Crystal  System  Functional  Remark  Standard deviation over sites of the formation energy (charge -1) [eV]
single H atom trapped in an O vacancy in low-density amorphous InGaZnO4 (4.75 g cm⁻³)  Fermi level at the conduction band minimum, against ½O2 and ½H2  r²SCAN  a learned potential made the glass; not checked against measurements; some of its traps are shallow in r2SCAN, and may ionise in a larger cell  0.51